DFT results

| compound | symmetry | functional | result |
|---|---|---|---|
| Sr7Ge2Te2S7 | P3m1 | r2SCAN with independent particles and HSE06's gap | theoretical maximum solar cell efficiency for a film 50 nm thick 20.6 % |
| BaCuSbTe3 | Pmn21 | r2SCAN with independent particles and HSE06's gap | theoretical maximum solar cell efficiency for a film 50 nm thick 11.1 % |
| RbKP3 | Fmmm | an independent-particle absorption spectrum (r2SCAN+rVV10, shifted to HSE06's gap) | theoretical maximum solar cell efficiency for a film 50 nm thick 14.1 %; double refraction for 589 nm light 1.553; refractive index at 589 nm 3.08; calculated absorption onset offset E$_{onset}$ − E$_g$ 0.37 eV |